ordered SrMg0.5Zn0.5 [R3m, rhombohedral], (11-20) surface, 4.7 Å thick
functional: PBEsol
density of states within about 0.2 eV of the Fermi energy: 1.106 states/eV per atom

Ni2GaGe2 [Pmmn, orthorhombic], (100) surface, 8.0 Å thick
functional: HSE06
density of states within about 0.2 eV of the Fermi energy: 0.264 states/eV per atom

Sr2HfZrO6 [I4/m, tetragonal]
functional: MACE-MPA-0 (machine-learned potential)
V/N: 14.2 A^3/atom

BaTa2O6 [C2/m, monoclinic], point defect Nb_Ta, 1 out of 12
functional: SOGGA
remark: doubtful: it includes the strain energy of another functional's geometry
substitution energy E_sub: 0.40 eV

Chevrel-phase NaMo6Se8, neutral point defect V_Mo, 30-site supercell, all Δμ = 0 relative to the elemental phases
functional: MS-B86bl
remark: doubtful: it includes the strain energy of another functional's geometry
formation enthalpy: 2.48 eV

Pt2Ag5 [C2/m]
functional: WC
theoretical band gap: 0.00 eV

Y2FeNiGe4 [Amm2, orthorhombic], (010) surface, 4.1 Å thick
functional: HSE06
remark: doubtful: it includes the strain energy of another functional's geometry
surface formation energy: 1.20 J/m2

A15 Ti3Pt
functional: PBEsol+DMFT
largest long-lived d-shell local moment in the paramagnetic state: 0.194 Bohr magnetons
largest unscreened (instantaneous) d-shell local moment: 1.641 Bohr magnetons

Zr2Co2Au [P4/mbm, tetragonal]
functional: r2SCAN
ΔH_f: -0.33 eV per atom

Al2O3 [Pbcn, orthorhombic], point defect Er_Al, 1 out of 16
functional: HSE06
remark: doubtful
theoretical maximum bandgap in the neighbourhood of the Fermi energy: 6.872 eV
observed: undoped Al2O3 (α, R-3c): band gap = 8.7 eV (single crystal)

YWO4 [Cmmm]
functional: r2SCAN
ΔH_f: -2.82 eV per atom

SnPbGeBr6 [P312, trigonal]
functional: HSE06
theoretical band gap: 2.73 eV

Fe8N [I4/mmm], (101) surface, 12.4 Å film
functional: HISS
maximum atom-resolved spin moment: 3.183 Bohr magnetons

CaSnS2 [P4/mmm, tetragonal]
functional: PBEsol+D3(BJ)
elastic constant C44: 16.54 GPa
Poisson's ratio ν_H in the Hill approximation: 0.279
longitudinal wave velocity of the polycrystalline aggregate: 5.245 km/s
polycrystalline shear wave velocity: 2.906 km/s
Debye temperature from elastic wave velocities: 341.2 K

Ta7Rh6 [R-3m, rhombohedral], (10-11) surface, 4.4 Å thick
functional: HSE06
remark: doubtful: it includes the strain energy of another functional's geometry
surface formation energy: 2.81 J/m2

Ba2AgSi [R3m, rhombohedral]
functional: LDA
remark: doubtful: it includes the strain energy of another functional's geometry
ΔH_f: -0.25 eV per atom